Calculated properties

RPBE gives Ba7Ca8SnO16 (No. 31) (compare: mixture) an electronic band gap from the Hammer–Hansen–Nørskov (RPBE) functional of 2.66 eV.